formula & system & theory & remark & result \\
\hline
Ru(0001) with its terrace covered by 4.0 Cl per nm² & etch step *RuO3 + *Cl → RuO3Cl(g) (the Ru is an adatom, and takes Cl from the terrace), 1.01 nm² cell & r²SCAN+rVV10 & a structure isn't fully relaxed & Bader charge on the reacting Cl atom in the transition state -0.47 e \\
bare W(110) & reaction WCl5 → WCl4* + Cl* at a full inhibitor layer of acetylacetone (enol) (bound by Hacac → C5H7O2* + ½ H2; 2.7 per nm²), 1.48 nm² cell & r²SCAN+rVV10 & - & Bader charge on the reacting Cl atom in the transition state -0.60 e \\
Au(111) with its terrace covered by 3.4 Cl per nm² & etch step *AuCl2 + *Cl → AuCl3(g) (the Au is an adatom, and takes Cl from the terrace), 1.16 nm² cell & r²SCAN+rVV10 & the saddle may be that of another motion & Bader charge on the reacting Cl atom in the transition state -0.44 e \\
bare molybdenum(110) & reaction MoCl5 → MoCl4* + Cl* at a full inhibitor layer of methanethiol (bound by MeSH → CH3S* + ½ H2; 7.8 per nm²), 1.54 nm² cell & r²SCAN+rVV10 & an unconfirmed saddle & Bader charge on the reacting Cl atom in the transition state -0.66 e \\
chlorinated monoclinic HfO2(-111) surface at a Cl coverage of 9.2 nm⁻² & ligand transfer Cl* + Al(CH3)3 → CH3* + AlCl(CH3)2, which hands CH3 to a top Hf atom (originally bonded to 4 O and 3 Cl), 1.31 nm² cell & r²SCAN+rVV10 & includes the strain of a crowded layer & Bader charge on the reacting Cl atom in the transition state -0.81 e; Bader charge on the reacting Al atom in the transition state 2.38 e; Bader charge on the reacting C atom in the transition state -0.68 e \\
hydroxylated anatase TiO2(001) surface with 4.7 terminal OH per square nanometre & etch step *Ti + *OH + HCl(g) + H2O(g) → *Ti-Cl + H2O(g) + H2O(g) (HCl turning OH into H2O, with H2O as the proton's relay), 1.28 nm² cell & r²SCAN+rVV10 & the saddle covers only a later part of the step & Bader charge on the reacting Cl atom in the transition state -0.69 e \\
α-cristobalite SiO2(101) slab terminated with chlorine at 4.9 atoms/nm² & reaction Mo(CO)6 → Mo(CO)5* + CO, 1.63 nm² cell & r²SCAN+rVV10 & - & Bader charge on the reacting Cl atom in the transition state -0.78 e; Bader charge on the reacting Mo atom in the transition state 1.40 e; Bader charge on the reacting C atom in the transition state 1.16 e \\
Cu(111) with its terrace covered by 4.6 Cl per nm² & etch step *CuCl + *Cl → CuCl2(g) (the Cu is an adatom, and takes Cl from the terrace), 0.88 nm² cell & r²SCAN+rVV10 & - & Bader charge on the reacting Cl atom in the transition state -0.55 e \\
Co(0001) with its terrace covered by 7.1 Cl per nm² & etch step *CoCl2 + *Cl → CoCl3(g) (the Co is an adatom, and takes Cl from the terrace), 0.84 nm² cell & r²SCAN+rVV10 & - & Bader charge on the reacting Cl atom in the transition state -0.53 e \\
adsorbate-free Re(0001) & etch step HCl(g) → Cl (on 3 Re) + H (on 3 Re) (HCl breaking its H-Cl bond), 1.05 nm² cell & r²SCAN+rVV10 & the saddle may be that of another motion & Bader charge on the reacting Cl atom in the transition state -0.32 e; Bader charge on the reacting H atom in the transition state 0.31 e \\
RuAl(110) with 4.0 Cl per nm² on its terrace & etch step *AlCl2 + *Cl → AlCl3(g) (the Al is an adatom, and takes Cl from the terrace), 1.00 nm² cell & r²SCAN+rVV10 & r2SCAN+rVV10's magnetism here may be an artefact & Bader charge on the reacting Cl atom in the transition state -0.68 e \\
Pt(111) with its terrace covered by 0.9 Cl per nm² & etch step *PtCl + *Cl → PtCl2(g) (the Pt is an adatom, and takes Cl from the terrace), 1.07 nm² cell & r²SCAN+rVV10 & its electronic state is in doubt; the saddle may be that of another motion & Bader charge on the reacting Cl atom in the transition state -0.35 e \\
otherwise H-passivated 4H-SiC(0001) & reaction SiCl3CH3(g) → SiCl2CH3* + Cl* (dissociative adsorption) at two neighbouring top atoms (bare Si and bare Si), 0.98 nm² cell & r²SCAN+rVV10 & - & Bader charge on the reacting Cl atom in the transition state -0.79 e \\